* HfZr₂S₃Se₃ [#8]: LC-ωPBE calculated band gap 6.14 eV
* Zn₂GeSiAs₄ [#82]: DFT-HSE06 calculated band gap 1.45 eV